Simulation summary

Task: estimate the ωB97M-V/SMD//B3LYP-D4 result for the second intermediate in the aqueous cleavage of the Si-N bond of Si(NH2)F2-N(SiH3)2 (a cluster model of silicon nitride) by OH⁻ with N(CH3)4⁺ (3 further explicit waters, etchant at 1 mol/L, its parts already together, associative path; at this point: adduct).
Answer: Wiberg bond index of the Si–N bond to the leaving group 0.56, net atomic charge of the silicon centre from intrinsic atomic orbitals 1.84 e and IAO charge on the leaving N -1.33 e

Q: What does r2SCAN meta-GGA give for S on C's site next to interstitial H in C in Fd-3m (charge 0, Cs symmetry, local vibrational mode: the 2nd highest of 3, a bend or wag of H across its bond to S)?
A: The fractional contribution of the defect's hydrogen atom to the kinetic energy of the mode is 0.96 and the tilt of the defect H atom's oscillation direction away from ⟨110⟩ is 2 deg.

Q: What does rev-vdW-DF2 give for the MoO2Cl2* + SiI3* → MoO2Cl* + SiClI3* step on the (110) surface of Mo5Si3 with Si termination (remark: this method puts whole depositions too far uphill)?
A: The surface reaction energy ΔE, each adsorbate in its own cell is -0.46 eV.

Task: estimate the RPBE result for an O vacancy near the HfO2/SiO2/Si0.75Ge0.25(001) interface (Si0.75Ge0.25 strained to Si) (2.6 Å into the amorphous SiO2 from interface 1, the upper (001) face of Si0.75Ge0.25 against SiO2, total charge 0, reaction: among the atoms of Si-Si + HF, a step that breaks F-H and forms Hf-O, O-Hf, Si-H and Si-F) (remark: one path at one site in one model; the reactants have a lower arrangement; not checked against measurements).
Answer: EIS relative to neutral site + HF(g) 0.93 eV

Task: estimate the r2SCAN meta-GGA result for an O atom (bonded to 1 Ga and 2 Zn; to 1 In, 1 Ga and 1 Zn without the defect; 2.75 Å from the defect) at an O vacancy holding one H (charge -1; as H on metal; the missing O was bonded to 2 In and 2 Zn; nearest metals Zn at 1.8 Å, In at 1.9 Å, In at 1.9 Å, Zn at 2.5 Å and Zn at 3.1 Å) in amorphous In-Ga-Zn-O (In:Ga:Zn = 5:1:6) (remark: such values missed their lab check; a learned potential made the glass; the structure isn't a minimum in HSE06; metals trap two of the electrons, and in HSE06 such forms are almost never as stable as charge +1).
Answer: C_Q(¹⁷O) 2.47 MHz and ηQ 0.67

Q: What does r2SCAN+rVV10 give for the etch step (*Ge)2GeCl2 → the surface without it + GeCl2(g) (GeCl2 leaving; once the site has reacted with 1 HCl) on (2×1)-reconstructed Si0.5Ge0.5(100) surface with each dimer atom terminated by one chlorine atom (at the Ge that starts bonded to Cl at 2.17, Cl at 2.18, Ge at 2.45 and Ge at 2.46 Å, whose 2.45 Å bond breaks, whose 2.46 Å bond breaks, 1.22 nm² cell) (remark: not checked against measurements; includes the strain of a crowded layer; one random arrangement of the alloy)?
A: The energy of reaction to the adsorbed products, before desorption is 1.32 eV.

Task: estimate the r2SCAN meta-GGA result for a Ga atom (neighbours O at 1.87, 1.89, 1.90 and 1.93 Å; H at 1.86 Å; nearest metal In at 3.12 Å; 1.86 Å from the defect) at an O vacancy holding one H (charge -1; as H on metal; the missing O was bonded to 2 In and 1 Ga; nearest metals Ga at 1.9 Å, In at 2.1 Å, In at 2.3 Å, In at 3.2 Å and Ga at 3.3 Å) in a-In-Ga-O (cation ratio In:Ga = 2:1) (remark: such values missed their lab check; a learned potential made the glass; metals trap two of the electrons, and in HSE06 such forms are almost never as stable as charge +1; the sign means little, as η is near 1).
Answer: gallium-71 quadrupolar coupling C_Q 9.6 MHz and ηQ 0.97

Q: What does r2SCAN meta-GGA give for B on Al's site next to Zr on Al's site in wurtzite AlN in P63mc (charge -1, Cs symmetry, atom: the defect's B, with 3 N as neighbours)?
A: The highest local vibrational mode (LVM) frequency with only this atom allowed to move is 958 cm^-1, the Einstein wavenumber along the intermediate principal axis (all other atoms fixed) is 796 cm^-1 and the single-atom vibrational frequency in the softest direction with all other atoms frozen is 558 cm^-1.

Q: What does r2SCAN meta-GGA give for an In atom (neighbours O at 2.04, 2.07, 2.10, 2.24, 2.30 and 2.62 Å; nearest metal Ga at 2.95 Å; 3.1 Å from the defect) at interstitial H (charge +1; as a hydroxyl; nearest metals Ga at 2.5 Å, In at 2.7 Å, Ga at 2.9 Å, In at 3.1 Å and Zn at 3.1 Å) in a-InGaZnO4 obtained at a quenching rate of 3 K ps⁻¹ (remark: not checked against measurements; a learned potential made the glass; without the cell's charged background, about 0.2 eV higher per unit of positive charge; with the core hole its sign may differ)?
A: The initial-state In 1s core-level binding energy shift relative to the In average in the defect-free film is 0.12 eV and the change in the atom's initial-state In 1s binding energy on introducing the defect is 0.52 eV.

Task: estimate the PBEsol ΔSCF on r2SCAN+rVV10 geometries result for a C atom (in C12H33HfN4, which has no bond to the surface; bonded to 3 H and N; C-N 1.46 Å) of reacted Hf(NEtMe)4 (turned into C12H33HfN4 (with H from the slab, with no bond to the surface)) on Ru(0001) with 1 ML of H in fcc sites (θ = 0.63 nm⁻²) (remark: not checked against measurements; other products may be lower; the hole is probably overscreened in this small cell).
Answer: core-level C 1s binding-energy shift (relative to C bonded to 3 H and N in gaseous Hf(NEtMe)4, a mean over 4 such atoms, after adding the adsorbate-free surface's work function) 0.04 eV

Task: estimate the r2SCAN meta-GGA result for N_C–N_i in 4H-SiC in P63mc, hexagonal (minimum-energy configuration at every charge state) (remark: the pair may not be bound; not checked against measurements).
Answer: relaxation volume in charge state +2 with the Fermi level at the valence band maximum 7.9 Å³, relaxation volume (charge state +2, electron reservoir at the CBM) 8.6 Å³, slope of defect formation energy vs. (001) biaxial tensile strain, charge state +2, Fermi level at VBM -273 meV/%, strain derivative of the defect formation energy for uniaxial stress along [100] (tensile strain positive), charge state +2, EF at the VBM, minimum over defect orientations -150 meV/% and upper limit over orientations of the formation energy vs. tensile strain slope, uniaxial stress along [100], charge +2, Fermi energy at the valence band edge -27 meV/%

Q: What does GGA-PBEsol give for the band of the O-H stretch of weakly hydrogen-bonded OH bonded to Si (the higher in wavenumber of 2 such; 2 modes per cell) at the reacting site before the step O-H* + SiMe3(NC4H8) → O-SiMe2(NC4H8)* + CH4 on α-cristobalite SiO2(101) with 4.9 single silanols per nm² (1.6 nm² cell)?
A: The ⟨d⟩ of the stretching bonds is 0.979 Å.

Q: What does optB88-vdW//rev-vdW-DF2 give for ScCp3 adsorbed on Al/Sc-terminated Al3Sc(111) precovered with 15.3 Al per nm² (supercell area of 2.03 nm²) (remark: the same calculation in rev-vdW-DF2 missed its lab check on clean surfaces; the surface itself rearranges)?
A: The binding energy to the surface (negative if bound) is -1.33 eV and the shift in adsorption energy vs. the clean surface (positive if weaker) is 0.18 eV.

Q: What does harmonic transition-state theory on rev-vdW-DF2 give for SiH3CH3* dissociation into SiH2CH3* and H* on the Si-terminated (112) surface of tetragonal WSi2 with 6.4 preadsorbed Br atoms per nm² (supercell area of 1.24 nm²) (remark: this method missed its lab check on clean surfaces' barriers; the layer has a lower arrangement that the search missed; the surface itself rearranges)?
A: The log10 of the unblocked reaction probability per gas-surface encounter at 300 °C (no blocking by the layer) is -9.7.

Task: estimate the binary-encounter-Bethe (BEB) theory on G0W0 levels//ωB97X-D3(BJ) result for gaseous BCl(OtBu) (name: (tert-butoxo)chloroboron) (remark: not checked against measurements).
Answer: energy of the electron-impact ionisation cross-section maximum 75 eV

Q: What does HSE06 hybrid DFT give for interstitial O in amorphous Ga-Zn oxide (Ga:Zn = 1:2) (at a site where it rests at charge 0 as a peroxide ion, with O bonded to Ga at 1.97 Å, Zn at 2.29 Å, and O bonded to Zn at 2.05 Å, Ga at 2.11 Å, Zn at 2.21 Å) (remark: a learned potential made the glass; not checked against measurements, and a related check on crystals missed; a single hole may be bound too weakly; one site in one model)?
A: The trap depth Ec − Et (0/-) is 0.52 eV, the trap depth Ec − Et (-/2-) is 1.70 eV, the trap level Et − Ev (0/-) is 2.27 eV and the trap level Et − Ev (-/2-) is 1.09 eV.

Q: What does rev-vdW-DF2 give for CO2 on the Al/Cu-terminated η2-CuAl(001) surface, with a the longest and b the shortest cell axis (remark: this method missed its lab check)?
A: The binding energy to the surface (negative if bound) is -1.56 eV and the energy of formation from H2O(g), CH4(g) and H2(g) is 0.43 eV.

Task: estimate the LAK on r2SCAN geometries result for an O atom (bonded to 3 In; 3.28 Å from the defect) at an O vacancy (charge 0; the missing O was bonded to 2 In and 1 Ga; nearest metals In at 1.6 Å, Ga at 1.7 Å, In at 2.2 Å, In at 3.1 Å and Zn at 3.5 Å) in amorphous In-Ga-Zn-O (In:Ga:Zn = 3:1:1) (remark: such values missed their lab check; a learned potential made the glass).
Answer: C_Q(¹⁷O) 3.74 MHz

Q: What does r2SCAN meta-GGA give for Tc on Al's site in α-Al2O3 in R-3c (net spin 2 μB at charge +2 and 3 μB at charge +1) (remark: this method missed its lab check)?
A: The trap level Et − Ev (2+/+) is 0.51 eV and the trap depth Ec − Et (2+/+) is 6.64 eV.

Task: estimate the HSE06 hybrid DFT result for Hf on La's site next to interstitial O in hexagonal La2O3 in P-3m1 (charge 0, spin 1/2, about Cs symmetry, nucleus: La with 7 O at 2.33 to 2.92 Å, 5.27 Å from the atom with the most spin) (remark: this charge is never the stable one).
Answer: spin-up minus spin-down electron count in the atom's Voronoi cell 0.000 electrons

Task: estimate the HSE06 hybrid DFT result for Pt_Si–Se_Si in Si (minimum-energy configuration at every charge state).
Answer: trap level Et − Ev (2+/+) 0.30 eV, pressure coefficient of the (+2/+1) transition level relative to the valence band maximum -1 meV/GPa and pressure derivative of the (+2/+1) level depth below the conduction-band minimum -17 meV/GPa

Task: estimate the HSE06 hybrid DFT result for an arsenic dangling bond with two Ga neighbours and one Al neighbour plus an added F atom, near an Al2O3/GaAs(001) (As-terminated) interface (1.0 Å inside GaAs from interface 2, where its bottom As-terminated (001) surface meets Al2O3) (remark: one site in one model; the site was built around H, so may be tight; a lower structure may be missing; the passivant doesn't stay bonded at the defect; the defect moves or rebonds away from this site; not checked against measurements).
Answer: F binding energy Eb (free-atom reference, positive if bound, EF at the GaAs CBM) 5.42 eV

Q: What does r2SCAN on r2SCAN+rVV10 geometries give for a Si atom (in C3H9Si; bonded to 3 C, and to O of the surface) of reacted SiMe3Cl (split into C3H9Si (on Cu and O) and Cl (on Cu)) on bare Cu2O(111) (coverage 0.81 per nm²) (remark: another termination may be more stable; the surface is metastable, as it has a lower form; includes a rearrangement of the slab; other products may be lower)?
A: The net Bader charge of the silicon atom in the ground state is 2.88 e, the Bader charge of Si with the core hole (hole charge included) is 2.18 e and the change in adsorbate Bader electron population from the ground state to the core-hole state (overestimates electron transfer) is 0.32.

Q: What does collision-limit rate theory on PW6B95-D3(BJ)//ωB97X-D3(BJ) give for the gas-phase reaction of WOF4 with CH3C(O)OH giving WO(CH3C(O)O)F3 and HF (remark: the same calculation in ωB97M-V missed its lab check on rates; no saddle was found, and the real rate may be far lower; a second search found a slower path, over a saddle)?
A: The log10 of an upper limit on the rate constant (cm³ molecule⁻¹ s⁻¹) at 100 °C in the high-pressure limit is -11.1, the log10 of an upper limit on the rate constant (cm³ molecule⁻¹ s⁻¹) at 200 °C in the high-pressure limit is -11.0, the log10 of an upper limit on the rate constant (cm³ molecule⁻¹ s⁻¹) at 300 °C in the high-pressure limit is -10.9 and the log10 of an upper limit on the rate constant (cm³ molecule⁻¹ s⁻¹) at 400 °C in the high-pressure limit is -10.8.